Calculated properties

Ti<sub>4</sub>WRu<sub>3</sub> (space group P4/mmm, no. 123) by r²SCAN+SOC -> N(E) within ~0.4 eV of E<sub>F</sub> 0.504 states/eV per atom